Crystal	Space group	Case	Theory	Remark	Result
monoclinic InGaO3 (100) surface	-	-	the study of adsorption in HSE06 (starting from r²SCAN's structures)	at this coverage	energy of hydrogen adsorption with the Heyd–Scuseria–Ernzerhof (HSE06) functional 0.85 eV
orthorhombic Sr4SiTeSe (001) surface	I2_12_12_1, #24	slab: large	the study of adsorption in HSE06 (starting from r²SCAN+rVV10's structures)	at this coverage	energy of hydrogen adsorption with the Heyd–Scuseria–Ernzerhof (HSE06) functional -0.32 eV
trigonal SrAl2C2 (01-11) surface	P-3m1, #164	slab: large	the study of adsorption in HSE06 (starting from r²SCAN's structures)	at this coverage	energy of hydrogen adsorption with the Heyd–Scuseria–Ernzerhof (HSE06) functional 0.02 eV
Tm3Pd2In3	P-62m	(11-21) surface	the study of adsorption in HSE06 (starting from r²SCAN's structures)	on one of two sides that nearly tie	energy of hydrogen adsorption with the Heyd–Scuseria–Ernzerhof (HSE06) functional -0.66 eV; E_ads of CO (HSE06) -0.96 eV; ΔE_ads(H) − ΔE_ads(CO) (HSE06) 0.30 eV
MnP-type PtGe (011) surface	-	-	the study of adsorption in HSE06 (starting from r²SCAN's structures)	-	energy of hydrogen adsorption with the Heyd–Scuseria–Ernzerhof (HSE06) functional -0.30 eV; E_ads of CO (HSE06) -0.56 eV; ΔE_ads(H) − ΔE_ads(CO) (HSE06) 0.27 eV
tetragonal VO(AsO4)	P4/n, #85	(001) face, slab: large	the study of adsorption in HSE06 (starting from r²SCAN's structures)	-	energy of hydrogen adsorption with the Heyd–Scuseria–Ernzerhof (HSE06) functional -0.76 eV
orthorhombic NiP (110) surface	Cmcm, #63	-	the study of adsorption in HSE06 (starting from r²SCAN's structures)	-	energy of hydrogen adsorption with the Heyd–Scuseria–Ernzerhof (HSE06) functional -0.67 eV; energy of sulfur adsorption with the Heyd–Scuseria–Ernzerhof (HSE06) functional -0.31 eV; ΔΔE_ads(H − S) from HSE06 hybrid DFT -0.36 eV
Ni2Sb	C2/m	(100) surface	the study of adsorption in HSE06 (starting from r²SCAN's structures)	-	energy of hydrogen adsorption with the Heyd–Scuseria–Ernzerhof (HSE06) functional 0.04 eV; E_ads of CO (HSE06) -1.12 eV; ΔE_ads(H) − ΔE_ads(CO) (HSE06) 1.16 eV
cubic NiSn2 (111) surface	Fm-3m, #225	-	the study of adsorption in HSE06 (starting from r²SCAN's structures)	-	energy of hydrogen adsorption with the Heyd–Scuseria–Ernzerhof (HSE06) functional -0.01 eV; E_ads of CO (HSE06) -0.71 eV; ΔE_ads(H) − ΔE_ads(CO) (HSE06) 0.70 eV
Y13HfGe7Se7	R3	(3-1-24) surface	the study of adsorption in HSE06 (starting from r²SCAN's structures)	on one of two sides that nearly tie	energy of hydrogen adsorption with the Heyd–Scuseria–Ernzerhof (HSE06) functional -0.15 eV
tetragonal Nb3Al2C2 (110) surface	I4/mmm, #139	-	the study of adsorption in HSE06 (starting from r²SCAN's structures)	-	energy of hydrogen adsorption with the Heyd–Scuseria–Ernzerhof (HSE06) functional -0.50 eV
monoclinic KBa3Cu8S8 (001) surface	Pm, #6	-	the study of adsorption in HSE06 (starting from r²SCAN's structures)	-	energy of hydrogen adsorption with the Heyd–Scuseria–Ernzerhof (HSE06) functional 0.65 eV; E_ads of CH3 (HSE06) 1.56 eV; ΔE_ads(H) − ΔE_ads(CH3) (HSE06) -0.91 eV